DFT results

Calculations on Na2 P2 Th1(101̄1) surface (space group P3̄m1, #164) (10.1 Å film) with r2SCAN yield a surface energy σ of 0.56 J m⁻².
With MACE-MPA-0 (machine-learned potential), we obtain for the (100) surface of NiBiTe (space group Pmn21) (11.9 Å film) a surface energy σ of 0.57 J m⁻².
As measured, Se1 Zn1 (F-43m) has a surface energy of 0.6 J/m² ((110) face, fracture energy, fracture experiments). Calculations on Se1 Zn1(112̄0) surface (space group R3m, #160) (8.0 Å film) with HISS (remark: doubtful: it includes the strain energy of another functional's geometry) yield a surface energy σ of 0.39 J m⁻².
With HSE06, we obtain for Ir1 Ti4 Zr1(010) surface (space group C2/m, #12) (6.7 Å film) (remark: doubtful: it includes the strain energy of another functional's geometry) a surface energy σ of 2.08 J m⁻².
Calculations on Ag1 Pd1 Sc2(110) surface (space group P4/mmm, #123) (14.1 Å film) with r2SCAN yield a surface energy σ of 1.22 J m⁻².
Calculations on H1 I2 K1(100) surface (space group I4/mcm, #140) (3.9 Å film) with PET-OMat-S (machine-learned potential) yield a surface energy σ of 0.07 J m⁻².
Calculations on Bi2 I1 In1 S4(010) surface (space group C2/m, #12) (3.9 Å film) with PBEsol yield a surface energy σ of 0.22 J m⁻².
With HSE06, we obtain for Ba1 Ga1 Ge1 H1(112̄0) surface (space group P3m1, #156) (8.6 Å film) a surface energy σ of 0.71 J m⁻².
Calculations on Ca1 In2 Pd4(100) surface (space group P4₂/mnm, #136) (3.9 Å film) with HSE06 (remark: doubtful: it includes the strain energy of another functional's geometry) yield a surface energy σ of 1.16 J m⁻².
With HSE06, we obtain for Bi1 In1 Mg1(010) surface (space group Pnma, #62) (10.0 Å film) (remark: doubtful: it includes the strain energy of another functional's geometry) a surface energy σ of 0.44 J m⁻².
With HSE12, we obtain for Hf1 Mg1 Sb1(001) surface (space group P4/nmm, #129) (7.3 Å film) (remark: doubtful: it includes the strain energy of another functional's geometry) a surface energy σ of 0.61 J m⁻².
With optB88-vdW, we obtain for the (100) surface of K2MgH4 (space group I4/mmm) (10.0 Å film) a surface energy σ of 0.50 J m⁻².
With HSE06, we obtain for the (11-20) surface of Nb4GaC2P (space group P-6m2) (6.4 Å film) (remark: doubtful: it includes the strain energy of another functional's geometry) a surface energy σ of 2.67 J m⁻².
With PET-OMAD-S (machine-learned potential), we obtain for Pd2 Si1 Y1(101̄0) surface (space group P6₃/mmc, #194) (11.0 Å film) a surface energy σ of 1.75 J m⁻².
Calculations on Ca1 La2 Pt2(101) surface (space group P4/mbm, #127) (14.4 Å film) with PBEsol yield a surface energy σ of 1.09 J m⁻².
Calculations on Cd3 Hg1 Se4(110) surface (space group Pmc2₁, #26) (11.3 Å film) with HSE06 yield a surface energy σ of 0.23 J m⁻².